Calculated properties

HSE06 run on Zr₃Ti₃Ge₂P (P6̄2m) finished: theoretical band gap = 0.00 eV
r²SCAN run on Ru2RhCoAl4 (R3m), (11-20) surface, 4.2 Å film finished: E_vac − E_F = 4.66 eV
HSE06 run on 2H-SiC (P63mc) finished: theoretical largest E_g near the Fermi energy = 3.192 eV, theoretical energy separation between the highest filled and lowest empty states = 3.192 eV [expt.: band gap = 3.2 eV (2H)]
rVV10 run on ordered Ga₀.₅Al₀.₅Te₀.₃₇₅Se₀.₆₂₅ (P3m1), neutral Te vacancy defect (VTe) (site 2 of 3), periodic cell with 48 atoms finished: theoretical energy separation between the highest filled and lowest empty states = 0.137 eV
PBEsol run on La₄CoTe₂ (I4/mmm), (100)-oriented surface, 7.3-Å-thick slab finished: surface energy σ = 0.63 J/m2
HSE12 run on AgTlGeF6 (P312), O substituting for F, 5.56% O finished: theoretical energy separation between the highest filled and lowest empty states = 2.989 eV, cell spin magnetic moment = 1 μB, largest atomic spin magnetic moment = 0.414 μB
PBEsol run on Cs₃BAs₂ (C2/c), (110)-oriented surface, 13.5-Å-thick slab finished: electron affinity = 1.28 eV
r²SCAN run on Co₂Al₅ (P6₃/mmc), Mn replacing Co (MnCo) (6-fold site), site fraction 1/8 finished: a = 7.651 Å, lattice constant c = 7.552 Å, average of the 6 shortest interatomic distances from the doping site = 2.376 Å, ΔV_atom/V_atom = 1.443 %
HLE17 run on Zr2Ti2BiSb (I4mm), (100) surface, 7.9 Å film finished: E_vac − E_F = 4.31 eV
PBEsol run on TaVCrC₂ (R3m), (112̄0)-oriented surface, 5.9-Å-thick slab (remark: doubtful) finished: largest atomic spin magnetic moment = 1.075 μB
HSE06 run on Sc₃PdGa₂, thin film exposing the (101) face, roughly 9 Å in thickness, a {310} face of the cubic parent, outermost gallium substituted with aluminum finished: theoretical band gap = 0.00 eV
HSE06 run on Nb3V3Pt2 (R32), (10-10) surface, 10.1 Å film (remark: doubtful: it includes the strain energy of another functional's geometry) finished: surface energy σ = 2.80 J/m2
HSE06 run on Ti₇FeIn₄N₄ (P6̄m2), distant dopant pair (remark: doubtful: it includes the strain energy of another functional's geometry) finished: binding energy E_b of the defect pair (negative for attraction) = 0.087 eV
HSE06 run on beta-aluminium titanate (Cmcm), Ni replacing Al (NiAl), 25% Ni-doped finished: theoretical largest E_g near the Fermi energy = 1.969 eV, theoretical energy separation between the highest filled and lowest empty states = 1.969 eV, cell spin magnetic moment = 1 μB, largest atomic spin magnetic moment = 0.896 μB
PBEsol run on TiNb₂C₂ (C2/c), (110)-oriented surface, 17.8-Å-thick slab finished: theoretical band gap = 0.00 eV
r²SCAN run on IrPdSi₂ (Pmc2₁), (110)-oriented surface, 9.0-Å-thick slab finished: theoretical band gap = 0.00 eV